the potassium strontium cobalt chloride KSrCoCl5 (C2/c, no. 15) was studied in r2SCAN+U+rVV10, where its magnetization equals 0.14 T.

Within r²SCAN, the Ni-Pd-Pt compound Ni2PdPt9 (P4/mmm, no. 123) is found to have a magnetization of 0.27 T.

Within r²SCAN, the lithium calcium cadmium fluoride LiCaCd2F8 (Pmmm, no. 47) is found to have a magnetization of 0.078 T and a DOS spin polarization at E_F of -99 %.

Eu4Ge3Si (Pmm2) was studied in r²SCAN, where its magnetization equals 1.61 T and its DOS spin polarization at E_F equals 80 %.

the cesium vanadium molybdenum fluoride CsVMoF6 (Imma, no. 74) was studied in r2SCAN+U, where its magnetization equals 0.45 T.

Within r2SCAN+U, CuMg4O5 (I4/mmm) is found to have a magnetization of 0.12 T and a DOS spin polarization at E_F of -100 %.

La4CICl4 (C2/m, no. 12) was studied in r2SCAN+rVV10, where its magnetization equals 0.023 T and its DOS spin polarization at E_F equals -32 %.

ZrCo4Sn6 (I-42m) was studied in r²SCAN, where its magnetization equals 0.057 T and its DOS spin polarization at E_F equals -14 %.

Within r²SCAN, MnPd5In4 (P4/mmm) is found to have a magnetization of 0.31 T and a DOS spin polarization at E_F of -8 %.

Within r²SCAN, the La-Rh-Sn compound La3RhSn (Amm2, no. 38) is found to have a magnetization of 0.018 T and a DOS spin polarization at E_F of -10 %.

the V-Ru-Rh compound V5Ru2Rh (I4/mmm, no. 139) was studied in r²SCAN, where its magnetization equals 0.20 T and its DOS spin polarization at E_F equals 69 %.

the Co-Ir compound Co3Ir (P-6m2, no. 187) was studied in r²SCAN, where its magnetization equals 1.49 T and its DOS spin polarization at E_F equals -45 %.

Within r²SCAN, Ce3PuO8 (Cmmm) is found to have a magnetization of 0.29 T.

the Cr-Ni-Al compound CrNi6Al (P4/mmm, no. 123) was studied in r²SCAN, where its magnetization equals 0.18 T and its DOS spin polarization at E_F equals 82 %.

Within r²SCAN, the Ca-Mg-Rh compound Ca2Mg3Rh (R-3m, no. 166) is found to have a magnetization of 0.087 T and a DOS spin polarization at E_F of 32 %.

Within r2SCAN+rVV10, the rubidium tantalum nickel sulfide Rb2TaNiS4 (Fddd, no. 70) is found to have a magnetization of 0.054 T.

Within r2SCAN+U, Pu7SeBr12 (R-3) is found to have a magnetization of 0.69 T and a DOS spin polarization at E_F of 100 %.

the cesium rubidium osmium fluoride CsRbOsF6 (P312, no. 149) was studied in r²SCAN, where its magnetization equals 0.11 T.

Within r²SCAN, the V-Mo-Ir compound V14MoIr (P4/mmm, no. 123) is found to have a magnetization of 0.094 T and a DOS spin polarization at E_F of -17 %.

Within r2SCAN+rVV10, C26H20Eu2N4O18 (P-1, no. 2) is found to have a magnetization of 0.20 T.

the potassium nickel scandium chloride KNiScCl6 (P312, no. 149) was studied in r2SCAN+U+rVV10, where its magnetization equals 0.098 T.

the magnesium chromium sulfide MgCr4S8 (R3m, no. 160) was studied in r²SCAN, where its magnetization equals 0.49 T and its DOS spin polarization at E_F equals 98 %.

Within r2SCAN+U, Rb2CrO3 (C2/c) is found to have a magnetization of 0.23 T.

the Ni-Pd compound Ni2Pd (Immm, no. 71) was studied in r²SCAN, where its magnetization equals 0.62 T and its DOS spin polarization at E_F equals -80 %.